DFT results

With revTPSS, we obtain for orthorhombic Sc3TaO7 in C222_1 (-2% biaxial strain in the (001) plane) a hole conductivity effective mass (directional harmonic mean) of 1.864 m₀.